{"compound": "scheelite strontium tungstate (001)", "space_group": "I41/a, no. 88", "system": "8.9 Å film", "method": "r2SCAN", "E_vac − E_CBM [eV]": 2.74}
{"compound": "rock-salt zinc(II) oxide", "system": "neutral O self-interstitial (O(i)), 32-atom cell, O-rich", "method": "PW91", "remark": "doubtful: it includes the strain energy of another functional's geometry", "formation energy [eV]": 1.68}
{"compound": "MgMnO3 ilmenite", "method": "revTPSS", "calculated widest band gap in the vicinity of the Fermi level [eV]": 2.259, "calculated gap between the highest occupied and lowest unoccupied levels [eV]": 2.259}
{"compound": "L11 CuNi (10-10)", "system": "5.7 Å film", "method": "r2SCAN", "WF [eV]": 4.80}
{"compound": "monoclinic scandium aluminum indium nitride Sc4AlInN6 (010)", "space_group": "C2/m, no. 12", "system": "9.4 Å film", "method": "PBEsol", "surface energy γ [J/m²]": 2.66}
{"compound": "tetragonal Mn-Ni-Al compound MnNiAl2 (110)", "space_group": "P4/mmm, no. 123", "system": "3.9 Å film", "method": "LDA", "density of states within about 0.2 eV of the Fermi energy [states/eV per atom]": 0.674, "near-E_F spin polarization [%]": 28.55, "largest atomic spin magnetic moment [μ_B]": 2.141}
{"compound": "Mo4SSe3Te4", "system": "sheet", "method": "PBEsol", "calculated VBM–CBM gap [eV]": 1.38}
{"compound": "trigonal magnesium antimonide", "space_group": "P-3m1, no. 164", "system": "neutral Sb monovacancy (VSb), 45-atom cell, Sb-rich", "method": "r2SCAN", "remark": "doubtful", "formation energy [eV]": 2.87}
{"compound": "InGa2Al3N6", "space_group": "P31m", "method": "r2SCAN+D3(BJ)", "average high-frequency dielectric constant": 4.968, "n_avg (long-wavelength limit, mean over directions)": 2.229, "linear birefringence (e-ray index minus o-ray index)": 0.045}
{"compound": "hexagonal lanthana", "space_group": "P-3m1, no. 164", "system": "La-site Sr (SrLa), 1 in 12", "method": "r2SCAN", "total magnetic moment per cell [μ_B]": 1.001, "largest atomic spin magnetic moment [μ_B]": 0.087}
{"compound": "Ta2Se", "space_group": "P4/nmm", "system": "(100) surface, 6.7 Å film", "method": "PBEsol", "WF [eV]": 4.03}
{"compound": "1T-hafnium diselenide", "system": "sheet, 1 layer", "method": "rev-vdW-DF2", "E_vac − E_VBM [eV]": 5.65}
{"compound": "cubic boron arsenide (110)", "system": "10.1 Å film", "method": "PBEsol", "E_vac − E_VBM [eV]": 5.16}
{"compound": "θ-Al2Cu (100)", "space_group": "I4/mcm, no. 140", "system": "5.9 Å film", "method": "PW91", "WF [eV]": 4.52}
{"compound": "cubic nickel disilicide (110)", "space_group": "Fm-3m, no. 225", "system": "11.5 Å film", "method": "PBE", "nearest-neighbor distance averaged over all atoms [angstrom]": 2.325, "film thickness (nucleus to nucleus) [angstrom]": 9.667, "shortest interatomic distance d_min [angstrom]": 2.281}
{"compound": "trigonal Ti-Ta compound TiTa2 (0001)", "space_group": "P-3m1, no. 164", "system": "5.7 Å film", "method": "vdW-DF2", "density of states within about 0.2 eV of the Fermi energy [states/eV per atom]": 1.300}